First-principles data

* MoCl adsorbed on the silicon-terminated (112) face of tetragonal MoSi2 already covered with 12.1 oxygen atoms per square nanometer, lateral cell area: 1.24 nm²: rev-vdW-DF2 (remark: the surface itself rearranges; the layer rearranges into a higher form than its reference, and a lower one may exist; an adsorbed atom has sunk below the surface; the layer has a lower arrangement that the search missed; may include a further rebuilding of the surface) shortest bond from adsorbate Mo to surface Si 2.49 Å, shortest bond from adsorbate Mo to surface Mo 2.64 Å, shortest bond from adsorbate Cl to surface Si 2.21 Å, Mo-Cl bond length within the adsorbate 2.55 Å